DFT results

When O vacancy near the amorphous Y<sub>2</sub>O<sub>3</sub>/amorphous SiO<sub>2</sub> interface (0.7 Å into the amorphous Y2O3 from interface 1, at a site bonded to 1 Si + 3 Y) is calculated with DFT-HSE06 (remark: one site in one model; a nearby site is lower; a lower state of another sort isn't counted; this method missed its lab check), the transition level above valence band of amorphous Y2O3 (+1/0) is 2.36 eV, the transition level below conduction band of amorphous Y2O3 (+1/0) is 2.79 eV, the transition level above valence band of amorphous SiO2 (+1/0) is 3.80 eV and the transition level below conduction band of amorphous SiO2 (+1/0) is 3.67 eV.